DFT results

- TiPdZn2 (F-43m): PET-MAD-S 1.6 (machine-learned potential) lowest ω_opt(Γ) (< 0 if imaginary) 133.8 cm-1
- NiPt6Co2 (Fmmm, no. 69): PBEsol lowest ω_opt(Γ) (< 0 if imaginary) 95.33 cm-1
- VFr2OF5 (I4mm, no. 107): PET-MAD-S 1.6 (machine-learned potential) lowest ω_opt(Γ) (< 0 if imaginary) 49.93 cm-1
- AuFeSb4 (P2/m, no. 10): PBEsol lowest ω_opt(Γ) (< 0 if imaginary) 79.57 cm-1